OH/H-terminated Si(100)-(2×1), one OH and one H per dimer, with the OH groups all on one side of the row, etch step (*Si)2(*SiH)Si(OH) + H2O(g) → (*Si)(*SiH)Si(OH)2 + *SiH (H2O breaking the Si-Si back bond), 1.18 nm² cell
functional: ωB97M-V//r²SCAN+rVV10 with a CCSD(T) cluster correction
remark: not checked against measurements
ΔE$_{ads}$ before reaction (negative if bound): -0.62 eV
E(product) − E(separated reactants): -0.53 eV

amorphous SiO$_{2}$ with a surface concentration of 1.4 free –OH sites/nm², etch step (*O)3Si(OH) + HCl(g) → (*O)3SiCl + H2O(g) (HCl replacing OH), at the Si that starts bonded to O at 1.62, O at 1.63, O at 1.65 and O at 1.66 Å, whose 1.62 Å bond breaks, 1.45 nm² cell
functional: RPBE//r²SCAN+rVV10
remark: not checked against measurements; one patch of a glass that a learned potential made; one site of one small amorphous model; the surface is metastable, as it has a lower form
ΔE$_{ads}$ prior to reaction (< 0 when bound): -0.01 eV
reaction energy from separated reactants to separated products: 0.10 eV
relative energy of the adsorbed product state (separated reactants = 0): 0.75 eV
desorption energy of the gas-phase product: -0.66 eV